First-principles data

crystal	functional	remark	result
isolated Ag(ads) at step B (triangular microfacet) of Au(111)	transition-state theory on r2SCAN+rVV10	this method missed its lab check on barriers; only a scale, as the barrier is under 3 kT	intralayer hop rate per path on the terrace, 100 °C 1.2e+11 s⁻¹; intralayer hop rate per path on the terrace, 250 °C 2.3e+11 s⁻¹; intralayer hop rate per path on the terrace, 400 °C 3.4e+11 s⁻¹
single Hf adatom at a close-packed step of Ir(100)	transition-state theory on r2SCAN+rVV10	this method missed its lab check on barriers	intralayer hop rate per path on the terrace, 25 °C 2.8e-09 s⁻¹; intralayer hop rate per path on the terrace, 100 °C 4.4e-05 s⁻¹; intralayer hop rate per path on the terrace, 250 °C 2.7 s⁻¹; intralayer hop rate per path on the terrace, 400 °C 1200 s⁻¹
single Al adatom at an A-type step on Al(111) with Ag in every other edge site	transition-state theory on r2SCAN+rVV10	this method missed its lab check on barriers; the adatom is metastable, as it's lower once it enters or rearranges the surface; the added element's arrangement is assumed; only a scale, as the barrier is under 3 kT	intralayer hop rate per path on the terrace, 25 °C 8.9e+11 s⁻¹; intralayer hop rate per path on the terrace, 100 °C 1.1e+12 s⁻¹; intralayer hop rate per path on the terrace, 250 °C 1.5e+12 s⁻¹; intralayer hop rate per path on the terrace, 400 °C 1.7e+12 s⁻¹
isolated Nb(ads) at step B (triangular microfacet) of Pd(111)	transition-state theory on r2SCAN+rVV10 with PBEsol's prefactor	this method missed its lab check on barriers; the adatom is metastable, as it's lower once it enters or rearranges the surface; the slab's magnetism may be an artefact; only a scale, as the barrier is under 3 kT	intralayer hop rate per path on the terrace, 25 °C 1.1e+12 s⁻¹; intralayer hop rate per path on the terrace, 100 °C 1.4e+12 s⁻¹; intralayer hop rate per path on the terrace, 250 °C 1.9e+12 s⁻¹; intralayer hop rate per path on the terrace, 400 °C 2.2e+12 s⁻¹